Computed values

crystal; space group; system; method; remark; surface energy per unit area [J m⁻²]
(201)-oriented Al3Te5 surface; No. 14; -; r2SCAN meta-GGA; perhaps lowered by a distortion; 0.31
(100)-oriented MgZnSe4 surface; No. 14; -; r2SCAN+rVV10; -; 0.48
half-Heusler LiCaP; F-43m; (211) surface; r2SCAN meta-GGA; -; 0.88
(112)-oriented Sc3ZnAl7Ge surface; No. 47; -; r2SCAN meta-GGA; -; 1.33